Calculated properties

| crystal | space group | functional | remark | enthalpy of mixing ΔH_mix from the R-3m end members CdCN2 and CaCN2 [meV per atom] |
|---|---|---|---|---|
| C3CaCd2N6 | No. 12 | rSCAN | doubtful: it includes the strain energy of another functional's geometry | -0.426 |